{"compound": "elementary step CO2* + * → CO* + O* on NbSi2(10-12) with Si termination", "method": "r²SCAN+rVV10//rev-vdW-DF2", "remark": "the same calculation in rev-vdW-DF2 missed its lab check", "transition-state energy referenced to the vapor-phase reactant [eV]": -0.49}
{"compound": "the reaction HCN* → CN* + H* on Si/Ti-terminated C54-TiSi2(131) (axes a < b < c)", "method": "optB88-vdW//rev-vdW-DF2", "remark": "the same calculation in rev-vdW-DF2 missed its lab check", "transition-state energy referenced to the vapor-phase reactant [eV]": -1.29}
{"compound": "the reaction HCOOH* → COOH* + H* on Mo(110) precovered with 5.3 Cl per nm²", "system": "1.12 nm² cell", "method": "rev-vdW-DF2", "remark": "this method missed its lab check on clean surfaces' barriers; the barrier may be too high, as the path starts above the reactants' lowest state; the layer rearranges into a higher form than its reference, and a lower one may exist; any barrier to entering the layer is left out", "transition-state energy referenced to the vapor-phase reactant [eV]": -0.69}
{"compound": "SiBr4_ads → SiBr3_ads + Br_ads on silicon-terminated tetragonal MoSi2(112)", "method": "RPBE//rev-vdW-DF2", "transition-state energy referenced to the vapor-phase reactant [eV]": 0.79}
{"compound": "surface reaction N2H4(ads) → NH2NH(ads) + H(ads) on Ru(0001) precovered with 1.3 ethylcyclopentadienyl groups per nm²", "system": "in-plane cell area 1.59 nm²", "method": "r²SCAN+rVV10//rev-vdW-DF2", "remark": "the same calculation in rev-vdW-DF2 missed its lab check on clean surfaces' barriers; any barrier to entering the layer is left out", "transition-state energy referenced to the vapor-phase reactant [eV]": -0.68}
{"compound": "the reaction SiCl3OC(CH3)(CHC(CH3)(O))* → acac* + SiCl3* on Co/Si-terminated CoSi(100)", "system": "acac: acetylacetonate", "method": "rev-vdW-DF2", "remark": "this method missed its lab check; only an estimate, as no saddle converged", "transition-state energy referenced to the vapor-phase reactant [eV]": -1.51}
{"compound": "the reaction Cu(acac)2* → Cu(acac)* + acac* on Al-terminated θ-CuAl2(001) precovered with 3.8 CH3 per nm²", "system": "1.83 nm² cell, acac: acetylacetonate", "method": "rev-vdW-DF2", "remark": "this method missed its lab check on clean surfaces' barriers; the barrier may be far too high, as the path may not begin at the reactant's lowest pose; the surface itself rearranges; the layer rearranges into a higher form than its reference, and a lower one may exist; the search may have missed a lower arrangement of the layer; an earlier saddle may be higher", "transition-state energy referenced to the vapor-phase reactant [eV]": -4.00}
{"compound": "reaction Ni(tmeda)Cl2* → Ni(CH3N(CH2)CH2CH2N(CH3)CH3)Cl2* + H* on Al/Ni-terminated NiAl(110) precovered with 12.2 Al per nm²", "system": "1.64 nm² cell, tmeda: tetramethylethylenediamine", "method": "optB88-vdW//rev-vdW-DF2", "remark": "the same calculation in rev-vdW-DF2 missed its lab check on clean surfaces' barriers; only an estimate, as no saddle converged", "transition-state energy referenced to the vapor-phase reactant [eV]": -1.39}
{"compound": "reaction IrCp(CO)2* → IrCp(CO)* + CO* on Ir(211)", "method": "rev-vdW-DF2", "remark": "this method missed its lab check; it probably has a faster way to split", "transition-state energy referenced to the vapor-phase reactant [eV]": -4.83}
{"compound": "reaction Al(EtCp)I2* → AlI2* + (EtCp)* on Al/Co-terminated CoAl(110)", "method": "r²SCAN+rVV10//rev-vdW-DF2", "remark": "the same calculation in rev-vdW-DF2 missed its lab check; the energy of spin polarization is rev-vdW-DF2's; the program warned about an electronic state; the barrier may be far too high, as the path may not begin at the reactant's lowest pose; the slab's lower magnetic state isn't used", "transition-state energy referenced to the vapor-phase reactant [eV]": -2.94}
{"compound": "the reaction N2H4* → NH2NH* + H* on Rh(111) precovered with 1.3 acac per nm²", "system": "1.57 nm² cell, acac: acetylacetonate", "method": "rev-vdW-DF2", "remark": "this method missed its lab check on clean surfaces' barriers; any barrier to entering the layer is left out", "transition-state energy referenced to the vapor-phase reactant [eV]": -0.84}
{"compound": "Si3H8* -> SiH3SiH2SiH2* + H* on δ-Ni2Si(100) with Ni termination, in the b < a < c setting", "method": "optB88-vdW//rev-vdW-DF2", "remark": "the same calculation in rev-vdW-DF2 missed its lab check; the barrier may be too low, as DFT didn't follow the whole path; it probably has a faster way to split", "transition-state energy referenced to the vapor-phase reactant [eV]": -3.18}
{"compound": "SiCl3I(ads) → SiCl3(ads) + I(ads) on HfSi(210) (Si termination, b < c < a setting)", "method": "optB88-vdW//rev-vdW-DF2", "remark": "the same calculation in rev-vdW-DF2 missed its lab check; the barrier may be too low, as DFT didn't follow the whole path; it probably has a faster way to split", "transition-state energy referenced to the vapor-phase reactant [eV]": -2.10}
{"compound": "reaction Ni(acac)2* → Ni(CH3C(O)CHC(CH2)O)(acac)* + H* on Ni/Si-terminated NiSi(111) precovered with 2.6 H per nm²", "system": "1.54 nm² cell, acac: acetylacetonate", "method": "RPBE//rev-vdW-DF2", "transition-state energy referenced to the vapor-phase reactant [eV]": 1.68, "transition-state destabilisation relative to the clean surface, both energies referenced to the gas (positive = less stable) [eV]": 0.95}
{"compound": "elementary step Al(CH3)2Cl* + * → Al(CH3)2* + Cl* on Al3Ti(110) with Al termination", "method": "r²SCAN+rVV10//rev-vdW-DF2", "remark": "the same calculation in rev-vdW-DF2 missed its lab check; only an estimate, as no saddle converged; the top lies below the separated reactants or products", "transition-state energy referenced to the vapor-phase reactant [eV]": -1.20}
{"compound": "the reaction AlH2(N(CH3)2)* → AlH2* + N(CH3)2* on Al/Ir-terminated IrAl(110)", "method": "RPBE//rev-vdW-DF2", "transition-state energy referenced to the vapor-phase reactant [eV]": -1.54}
{"compound": "reaction AlH3(N(CH3)3)* → AlH2(N(CH3)3)* + H* on Al-terminated RuAl(100) precovered with 22.3 Ru per nm²", "system": "in-plane cell area 1.07 nm²", "method": "rev-vdW-DF2", "remark": "this method missed its lab check on clean surfaces' barriers; the layer is metastable", "transition-state energy referenced to the vapor-phase reactant [eV]": -5.59, "transition-state destabilisation relative to the clean surface, both energies referenced to the gas (positive = less stable) [eV]": -4.36}
{"compound": "splitting of surface-bound SiCl3OC(CH3)(CHC(CH3)(O)) into surface-bound acac and SiCl3 fragments on the RuSi(110) slab (structure type CsCl) terminated by Ru and Si", "system": "acac: acetylacetonate", "method": "r²SCAN+rVV10//rev-vdW-DF2", "remark": "the same calculation in rev-vdW-DF2 missed its lab check; DFT didn't follow the whole path", "transition-state energy referenced to the vapor-phase reactant [eV]": -0.52}
{"compound": "the reaction Co(iPr-dad)2* → Co(iPr-dad)* + iPr-dad* on Si-terminated CoSi2(111)", "system": "iPr-dad: 1,4-diisopropyl-1,4-diazabutadiene", "method": "RPBE//rev-vdW-DF2", "remark": "DFT didn't follow the whole path", "transition-state energy referenced to the vapor-phase reactant [eV]": 0.93}